{"formula": "pristine Au(111)", "case": "ordered monolayer of the amine C18H39N (R-NH2 → RNH2*, R = octadecyl), surface density 4.58 molecules per nm², 1 in each cell", "xc": "optB88-vdW on rev-vdW-DF2 geometries", "remark": "not checked against measurements; noisy by about 0.05 eV; without the herringbone reconstruction", "work function of the bare surface [eV]": 5.46}
{"formula": "unfunctionalized NiAl(110)", "case": "ordered monolayer of the carboxylic acid C12H24O3 (R-COOH → RCOO* + ½ H2, R = 11-hydroxyundecyl), surface density 3.46 molecules per nm², 2 in each cell", "xc": "optB88-vdW on rev-vdW-DF2 geometries", "remark": "not checked against measurements; noisy by about 0.05 eV", "work function of the bare surface [eV]": 4.88}
{"formula": "pristine Ir(111)", "case": "ordered monolayer of the sulfonic acid C6H6O3S (R-SO3H → RSO3* + ½ H2, R = phenyl), surface density 5.24 molecules per nm², 2 in each cell", "xc": "BEEF-vdW on rev-vdW-DF2 geometries", "remark": "not checked against measurements", "work function of the bare surface [eV]": 5.71}
{"formula": "pristine Cu(100)", "case": "ordered monolayer of the thiol C11H25NS (R-SH → RS* + ½ H2, R = 11-aminoundecyl), surface density 3.94 molecules per nm², 1 in each cell", "xc": "optB88-vdW on rev-vdW-DF2 geometries", "remark": "not checked against measurements; noisy by about 0.05 eV", "work function of the bare surface [eV]": 4.87}
{"formula": "pristine Al(111)", "case": "ordered monolayer of the phosphonic acid C11H23O3P (R-PO(OH)2 → RPO3H* + ½ H2, R = undec-10-enyl), surface density 3.63 molecules per nm², 1 in each cell", "xc": "rev-vdW-DF2", "remark": "not checked against measurements", "work function of the bare surface [eV]": 4.30}
{"formula": "pristine Ni(111)", "case": "ordered monolayer of the sulfonic acid C6H6O3S (R-SO3H → RSO3* + ½ H2, R = phenyl), surface density 3.21 molecules per nm², 1 in each cell", "xc": "optB88-vdW on rev-vdW-DF2 geometries", "remark": "not checked against measurements; noisy by about 0.05 eV", "work function of the bare surface [eV]": 5.38}
{"formula": "pristine Ta(110)", "case": "ordered monolayer of the carboxylic acid C7H5F9O2 (R-COOH → RCOO* + ½ H2, R = 1H,1H,2H,2H-perfluorohexyl), surface density 2.61 molecules per nm², 1 in each cell", "xc": "rev-vdW-DF2", "remark": "not checked against measurements", "work function of the bare surface [eV]": 5.02}
{"formula": "pristine Ag(111)", "case": "ordered monolayer of the amine C4H11N (R-NH2 → RNH2*, R = butyl), surface density 3.97 molecules per nm², 2 in each cell", "xc": "rev-vdW-DF2", "remark": "not checked against measurements", "work function of the bare surface [eV]": 4.80}
{"formula": "pristine Ti(0001)", "case": "ordered monolayer of the carboxylic acid C13H26O2 (R-COOH → RCOO* + ½ H2, R = dodecyl), surface density 4.49 molecules per nm², 1 in each cell", "xc": "r²SCAN+rVV10 on rev-vdW-DF2 geometries", "remark": "not checked against measurements; r2SCAN+rVV10's magnetism here may be an artefact", "work function of the bare surface [eV]": 4.62}